DFT results

r2SCAN meta-GGA run on Se4Ti2Zn [Fd-3m] finished: colour CIELAB (L*) = 63, colour CIELAB (a*) = -1, colour CIELAB (b*) = -1, colour CIELAB (C*) = 2
r2SCAN meta-GGA run on ErPtSi [Pnma] finished: interband ε2 (3 eV) = 12, interband ε2 (5 eV) = 8.8
r2SCAN meta-GGA run on BPd3 [Imm2] finished: mean interband ε2 from 800 to 2500 nm = 37
r2SCAN+U run on Mg6MnCrO8 [P4/mmm] finished: magnetisation = 0.67 T, spin polarisation at Fermi level = 100 %
r2SCAN+U run on O6ScTiV2 [R3] finished: magnetic moment = 0.00 μB per atom
r2SCAN+U run on CuLa4NiO8 [C2/m] finished: energy above hull = 27 meV/atom, density = 7.05 g/cm³
r2SCAN meta-GGA run on Zr2PtSi [Amm2] finished: states at Fermi level with spin-orbit coupling = 0.85 per eV per atom, cohesive energy with spin-orbit coupling = 6.27 eV/atom
r2SCAN meta-GGA run on Cs2O4PbZn [I-4] finished: distance to the next valence band = 0.27 eV
r2SCAN meta-GGA run on H6Li2O6Sn [P21/c] finished: bulk over shear modulus = 1.79, longitudinal sound speed = 5.15 km/s, transverse sound speed = 2.91 km/s, mean sound speed = 3.24 km/s, Debye temperature = 473 K, minimum lattice thermal conductivity = 1.5 W/(m K)
r2SCAN meta-GGA run on H5La2Rh2 [Imma] finished: nearest neighbours (Rh–H) = 1.85 Å, nearest neighbours (La–H) = 2.62 Å
r2SCAN meta-GGA run on AcRu2Si2 [I4/mmm] finished: permittivity at 633 nm (ε1) = 6.5, permittivity at 633 nm (ε2) = 15
r2SCAN+rVV10 run on Br2CdFRb [P21/m] finished: formation energy = -1.85 eV per atom
r2SCAN shifted to the HSE06 gap run on Al3CaO7Y [Cmm2] finished: onset of direct absorption at 1 per μm = 6.21 eV, calculated onset above band gap = 0.27 eV, onset of direct absorption at 10 per μm = 7.00 eV, direct absorption at 589 nm = 0.00 per μm, efficiency of an ideal solar cell 0.5 μm thick by direct absorption = 0.0 %
r2SCAN meta-GGA run on Na2O9Te4 [P-1] finished: electron density of states mass = 1.4 m_e, effective density of conduction states at 300 K = 4.4e+19 per cm³, distance to the next conduction band = 0.28 eV, hole mass = 3.6 m_e, hole density of states mass = 5.4 m_e, effective density of valence states at 300 K = 3.1e+20 per cm³
r2SCAN meta-GGA run on CuO2Zr4 [Cmcm] finished: absorption of a small sphere in water (400 to 700 nm) = 16 μm²/μm³, absorption of a small sphere in water (700 to 1350 nm) = 5.0 μm²/μm³
HSE06 hybrid DFT run on C2ILaO6 [C2/c] finished: calculated least direct gap = 4.35 eV, calculated band gap with spin-orbit coupling = 4.16 eV, calculated least direct gap with spin-orbit coupling = 4.20 eV
r2SCAN+rVV10 run on CuSbSe3Sr [P21/m] finished: field gradient Vzz (Sr) = 1.79 ×10²¹ V/m², field gradient's asymmetry (Sr) = 0.65, quadrupole coupling size (Sr) = 13.2 MHz, highest NQR line (Sr) = 2.12 MHz, field gradient Vzz (Cu) = 1.93 ×10²¹ V/m², field gradient's asymmetry (Cu) = 0.25
r2SCAN shifted to the HSE06 gap run on Cs2O8PbZr3 [R3m] finished: onset of direct absorption at 1 per μm = 4.75 eV, calculated onset above band gap = 0.07 eV, onset of direct absorption at 10 per μm = 5.03 eV, direct absorption at 589 nm = 0.00 per μm, efficiency of an ideal solar cell 0.5 μm thick by direct absorption = 0.0 %
r2SCAN meta-GGA run on Co2RhSi2Y [Imma] finished: nearest neighbours (Co–Si) = 2.26 Å, nearest neighbours (Rh–Si) = 2.43 Å, nearest neighbours (Y–Rh) = 2.99 Å
r2SCAN meta-GGA run on BaF6Sn2 [C2/c] finished: mean Bader charge (Ba) = 1.75 e, mean Bader charge (Sn) = 1.55 e, mean Bader charge (F) = -0.81 e
r2SCAN meta-GGA run on VPt6Au [P4/mmm] finished: bulk modulus = 244 GPa
r2SCAN meta-GGA run on ScNiGa [Pnma] finished: formation energy = -0.68 eV per atom
r2SCAN+U+rVV10 run on Br2Cl4Rb2V [I4/mmm] finished: Curie temperature = 2.9 K, mean field temperature = 3.8 K, Curie Weiss temperature = 3.8 K, magnon bandwidth = 4.2 meV, spin wave stiffness = 15 meV Å², exchange stiffness = 0.02 pJ/m
r2SCAN meta-GGA run on Al3Ca2Cu [P63/mmc] finished: wavelength (dip in reflectance) = 650 nm, reflectance (dip in reflectance) = 54 %